Calculated properties

At the ωB97M(2)//PBE0-D3(BJ) level, the gas-phase reaction In(NEt2)3 → InH(NEt2)2 + EtN=CHMe (remark: not checked against measurements) shows an activation enthalpy at 298 K (one step) of 146.3 kJ/mol.
At the PBE0-D3(BJ)//ωB97X-D3(BJ) (ωB97X-V for some structures) level, the gas-phase reaction MoOCl4 + Si(NH2)(OSiH3)3 → Mo(OSi(OSiH3)3)(NH2)Cl4 (second reactant: a molecular model of an amino group on oxide; surface modeled: silicon oxynitride) (remark: not checked against measurements) shows an activation enthalpy at 298 K (from separated reactants, singlet path) of 70.9 kJ/mol.
According to ωB97M-V//ωB97X-D3(BJ), the gas-phase reaction Si(CH3)3(NHSi(CH3)3) + SiH(OSiH3)3 → Si(CH3)3(Si(OSiH3)3) + Si(CH3)3(NH2) (second reactant: a molecular model of a hydride; surface modeled: silica) (remark: not checked against measurements) has an activation enthalpy at 298 K (from separated reactants, singlet path) of 215.5 kJ/mol.
According to PBE0-D3(BJ), the gas-phase reaction GeMe3(NEtMe) → GeHMe3 + MeN=CHMe (remark: not checked against measurements) has an activation enthalpy at 298 K (one step) of 303.8 kJ/mol and an activation entropy at 298 K and 1 bar (one step) of 2 J/(mol K).
At the PBE0-D3(BJ) level, the gas-phase reaction Rh(thd)3 + H2 → RhH(thd)2 + Hthd (thd: 2,2,6,6-tetramethyl-3,5-heptanedionato) (remark: not checked against measurements; oxidative addition wasn't searched) shows an activation enthalpy at 298 K (one step, from separated reactants) of 157.6 kJ/mol and an activation entropy at 298 K and 1 bar (one step, from separated reactants) of -98 J/(mol K).
At the ωB97M-V//ωB97X-D3(BJ) level, the gas-phase abstraction Rh(acac)3 + OH → Rh(CH3C(O)CHC(CH2)O)(acac)2 + H2O (acac: acetylacetonate) (remark: this method missed its lab check on activation energies) shows an activation enthalpy at 298 K (from separated reactants, doublet path) of -9.2 kJ/mol.
At the PBE0-D3(BJ) level, the gas-phase reaction SiPh(OMe)3 + H2O → Si(OH)(OMe)3 + C6H6 (remark: not checked against measurements; the barrier from the reactants' complex may be much higher) shows an activation enthalpy at 298 K (one step, from separated reactants) of 138.8 kJ/mol and an activation entropy at 298 K and 1 bar (one step, from separated reactants) of -176 J/(mol K).
At the PBE0-D3(BJ) level, the gas-phase reaction Sn(OEt)4 + HF → SnF(OEt)3 + EtOH (remark: not checked against measurements; the saddle lies below the separated products; the reactants first form a complex; the barrier from the reactants' complex may be much higher) shows an activation enthalpy at 298 K (one step, from separated reactants) of -36.0 kJ/mol and an activation entropy at 298 K and 1 bar (one step, from separated reactants) of -150 J/(mol K).
At the PW6B95-D3(BJ)//ωB97X-D3(BJ) level, the gas-phase addition Mo((CH3)3CN)2(N(CH3)2)2 + H2O → Mo((CH3)3CNH)((CH3)3CN)(N(CH3)2)2(OH) (remark: not checked against measurements) shows an activation enthalpy at 298 K (from separated reactants, singlet path) of 44.7 kJ/mol.
At the PBE0-D3(BJ)//ωB97X-D3(BJ) level, gas-phase N2H4 activation by Ru(CO)3 through oxidative addition to yield Ru(NH2)2(CO)3 (remark: the same calculation in ωB97M-V missed its lab check on activation energies; spin-contaminated; a lower saddle may exist) shows an activation enthalpy at 298 K (from separated reactants, singlet path) of -13.7 kJ/mol.
According to ωB97M-V//ωB97X-D3(BJ), the gas-phase formation of SnHCl3 and BH2Cl from SnCl4 and BH3 via ligand exchange (remark: not checked against measurements) has an activation enthalpy at 298 K (from separated reactants, singlet path) of 2.2 kJ/mol.
At the ωB97M(2)//PBE0-D3(BJ) level, the gas-phase reaction CH2CHCHCCH2 → CH2CCHCCH + H2 (remark: the same calculation in ωB97M-V missed its lab check on main-group barriers) shows an activation enthalpy at 298 K (one step) of 356.3 kJ/mol.
According to r2SCAN-D4//PBE0-D3(BJ), the gas-phase reaction Al(NiPr2)3 → Al(NHiPr)(NiPr2)2 + propene (remark: not checked against measurements) has an activation enthalpy at 298 K (one step) of 259.5 kJ/mol.
At the r2SCAN-D4//ωB97X-D3(BJ) level, the abstraction HfCl4(g) + CH3(g) → HfCl3(g) + CH3Cl(g) (remark: the same calculation in ωB97M-V missed its lab check on activation energies; the saddle lies below the separated products; strong spin-orbit coupling is left out) shows an activation enthalpy at 298 K (from separated reactants, doublet path) of 109.5 kJ/mol.
According to ωB97M-V//PBE0-D3(BJ), the gas-phase reaction Zr(NMe2)3(OEt) → ZrH(NMe2)3 + MeCHO (remark: not checked against measurements; the saddle lies below the separated products) has an activation enthalpy at 298 K (one step) of 202.7 kJ/mol, a Gibbs energy of activation at 298 K and 1 bar (one step) of 207 kJ/mol, a Gibbs energy of activation at 500 K and 1 bar (one step) of 209 kJ/mol and a Gibbs energy of activation at 700 K and 1 bar (one step) of 210 kJ/mol.
At the ωB97M-V//ωB97X-D3(BJ) level, the gas-phase oxidative addition Ru(C2H5)Cp(CO) + Si2H6 → Ru(C2H5)(SiH3)2Cp(CO) (remark: this method missed its lab check on activation energies) shows an activation enthalpy at 298 K (from separated reactants, singlet path) of 44.7 kJ/mol.
At the PBE0-D3(BJ)//ωB97X-D3(BJ) level, the gas-phase reaction Ru(tmm)(CO)2 + C6H5OH → RuH(OC6H5)(tmm)(CO)2 (second reactant: a molecular model of a phenolic hydroxyl; surface modeled: an oxidised carbon mask, or a resist; tmm: trimethylenemethane) (remark: not checked against measurements) shows an activation enthalpy at 298 K (from separated reactants, triplet path) of 218.0 kJ/mol.
At the ωB97M-V//ωB97X-D3(BJ) level, the gas-phase reaction CoCp(CO)2 + Si(NH2)4 → Co(NH2)(CO)2 + Si(NH2)3(cyclo[CHCHCHCHCH]) (second reactant: a molecular model of an amino group; surface modeled: silicon nitride) (remark: not checked against measurements; the saddle lies below the separated products; another of the model's groups binds in the highest saddle, which may lie too low) shows an activation enthalpy at 298 K (from separated reactants, singlet path) of 170.1 kJ/mol.
At the ωB97M(2)//PBE0-D3(BJ) level, the gas-phase reaction SiH3(NSi2H6) + HF → SiH2F(NSi2H6) + H2 (NSi2H6: disilylamido) (remark: not checked against measurements; the barrier from the reactants' complex may be much higher) shows an activation enthalpy at 298 K (one step, from separated reactants) of 110.8 kJ/mol.
At the ωB97M-V//ωB97X-D3(BJ) level, gas-phase SiH2Cl2 activation by Mo(CO)5 through oxidative addition to yield Mo(SiH2Cl)Cl(CO)5 (remark: this method missed its lab check on activation energies) shows an activation enthalpy at 298 K (from separated reactants, singlet path) of 8.6 kJ/mol.
According to PBE0-D3(BJ), the gas-phase reaction Ta(NtBu)(OiPr)3 → Ta(NtBu)(OH)(OiPr)2 + propene (remark: not checked against measurements) has an activation enthalpy at 298 K (one step) of 248.4 kJ/mol and an activation entropy at 298 K and 1 bar (one step) of 18 J/(mol K).
According to rev-vdW-DF2//PBE0-D3(BJ), the gas-phase reaction AlH2Cl → AlCl + H2 (remark: the same calculation in ωB97M-V missed its lab check on main-group barriers) has an activation enthalpy at 298 K (one step) of 283.4 kJ/mol.
At the rev-vdW-DF2//PBE0-D3(BJ) level, the gas-phase reaction AlH2(EtCp) → AlH2(CH3) + cyclo[C(CH2)CHCHCHCH] (remark: the same calculation in ωB97M-V missed its lab check on main-group barriers; a bond opens before this saddle, over an unknown barrier) shows an activation enthalpy at 298 K (one step) of 169.9 kJ/mol.
At the r2SCAN-D4//ωB97X-D3(BJ) level, gas-phase silyl group transfer between BCl3 and SiH4 producing BCl2SiH3 and HCl (remark: not checked against measurements) shows an activation enthalpy at 298 K (from separated reactants, singlet path) of 161.2 kJ/mol.